DFT results

When Imma BaAg$_{2}$(011) covered by P6$_{3}$/mmc Cd(0001) is calculated with r2SCAN+rVV10, the work of separation is 1.17 J/m², the shortest distance across is 2.80 Å and the contact potential is 1.62 eV.